ωB97X-D3(BJ) predicts that the transition state of the gas-phase silylation SiH2I2 + SiHCl3 → SiH2ISiCl3 + HI (singlet path) has a H···I separation in the nascent bond of 2.12 Å and a Mayer bond order of the developing hydrogen–iodine bond of 0.26.
ωB97X-D3(BJ) predicts that the gas-phase protonolysis TS for Ti(NH2)2I2 + NH3 → Ti(NH2)3I + HI (on the singlet surface) has a H···I separation in the nascent bond of 1.72 Å and a Mayer bond order of the developing hydrogen–iodine bond of 0.79.